Simulation summary

At the DFT (r2SCAN) level, InN (P63mc) with Ge on 6.25% of the In sites (2.0×10²¹ cm⁻³) (periodic array of neutral dopants, at the undoped r2SCAN lattice, site symmetry 3m) (remark: not checked against measurements) shows a mean nearest-neighbor distance of Ge of 1.941 Å, a shortest nearest-neighbor distance of Ge of 1.919 Å, a longest nearest-neighbor distance of Ge of 1.948 Å, a displacement of Ge from the lattice site of 0.02 Å and a mean nearest-neighbor distance of the replaced atom in the undoped host of 2.163 Å.